[dielectric-dependent range-separated hybrid r2SCAN] substrate-free 1L 2H-MoS2 with one Bi adatom: stable defect charge q (E_F = midgap) = 0.00 e, q_max (stable charge states) = 1 e, lowest thermodynamically stable charge state = 0.00 e
[dielectric-dependent range-separated hybrid r2SCAN] free-standing monolayer 2H-WSe2 with V replacing W beside a missing Se atom (remark: a charge is only barely stable): stable defect charge q (E_F = midgap) = -1 e, q_max (stable charge states) = 1 e, lowest thermodynamically stable charge state = -2 e
[r2SCAN+rVV10] Cl substituting for S in free-standing monolayer 2H-WS2: stable defect charge q (E_F = midgap) = 1 e